Computed values

ordered CuIn0.5Al0.5Se1.5S0.5 in P1 by DFT-r2SCAN → elastic modulus c44 38.6 GPa, elastic modulus c55 39.3 GPa, elastic modulus c66 37.9 GPa, elastic modulus c14 0.2 GPa, elastic modulus c15 -0.5 GPa, elastic modulus c16 -0.3 GPa
ordered Rb0.5Li0.5NH2SO3 in P-1 by DFT-r2SCAN → energy separation ΔE to the next valence band 0.00 eV